Calculated properties

Within PBEsol, the (0001) surface of hcp Al [P63/mmc] (11.7 Å film) is found to have a mean density of states in a window of roughly ±0.2 eV centred on EF of 0.423 states/eV per atom.
The (101) surface of FeSn2 [I4/mcm] (4.1 Å film) was studied in LDA (remark: not the ground state), where its mean density of states in a window of roughly ±0.2 eV centred on EF equals 0.713 states/eV per atom, its spin polarisation near the Fermi level equals -4.55 % and its maximum local spin moment equals 2.110 Bohr magnetons.
Within PBE+D3(BJ), a sheet of Hf2SSe2Te [Pm] (4 layers) (remark: doubtful) is found to have a mean density of states in a window of roughly ±0.2 eV centred on EF of 0.102 states/eV per atom.
Within PBEsol, the (001) surface plane of MnP-type vanadium(II) sulfide (t_film = 11.4 Å) is found to have a mean density of states in a window of roughly ±0.2 eV centred on EF of 0.864 states/eV per atom.
Within PBE, the (010) surface plane of monoclinic Bi2Pd (t_film = 6.5 Å) is found to have a mean density of states in a window of roughly ±0.2 eV centred on EF of 0.515 states/eV per atom.
Within PBE+D3(BJ), a nanosheet of As1 I1 Ir1 [P3m1, No. 156] (1-layer) is found to have a mean density of states in a window of roughly ±0.2 eV centred on EF of 0.856 states/eV per atom.
The (0001) surface plane of Bi1 Rb3 [P63/mmc, No. 194] (t_film = 11.6 Å) was studied in LDA, where its mean density of states in a window of roughly ±0.2 eV centred on EF equals 0.201 states/eV per atom.
The (111) surface of HfRh3 [Pm-3m] (6.8 Å film) was studied in PBE, where its mean density of states in a window of roughly ±0.2 eV centred on EF equals 1.172 states/eV per atom.
A sheet of HfTe2 [P-3m1] (1 layer) was studied in PW91, where its mean density of states in a window of roughly ±0.2 eV centred on EF equals 0.294 states/eV per atom.
The (101) surface plane of Ba1 Ir2 P2 [I4/mmm, No. 139] (t_film = 11.3 Å) was studied in PBE, where its mean density of states in a window of roughly ±0.2 eV centred on EF equals 0.377 states/eV per atom.
Within LDA, In2AsBi [P4mm] is found to have a mean density of states in a window of roughly ±0.2 eV centred on EF of 0.275 states/eV per atom and a mean magnitude of the group velocity on the Fermi surface of 5.400 10⁵ m/s.
Au1 Hf2 [I4/mmm, No. 139] was studied in PBE, where its mean density of states in a window of roughly ±0.2 eV centred on EF equals 0.366 states/eV per atom and its mean magnitude of the group velocity on the Fermi surface equals 4.837 10⁵ m/s.
Within PBEsol, the (001) surface of AuIn2Sb2 [P2/c] (11.4 Å film) is found to have a mean density of states in a window of roughly ±0.2 eV centred on EF of 0.344 states/eV per atom.
Within LDA, the (100) surface plane of Ga3 S4 Sb1 [I4/mmm, No. 139] (t_film = 5.5 Å) (remark: doubtful) is found to have a mean density of states in a window of roughly ±0.2 eV centred on EF of 0.358 states/eV per atom.
A nanosheet of Hf1 S2 Ta1 Te2 [P2/m, No. 10] (2L) was studied in PBE+D3(BJ), where its mean density of states in a window of roughly ±0.2 eV centred on EF equals 0.506 states/eV per atom.
Within PBE, the (010) surface plane of C1 N2 Ta3 [Amm2, No. 38] (t_film = 18.3 Å) is found to have a mean density of states in a window of roughly ±0.2 eV centred on EF of 0.347 states/eV per atom.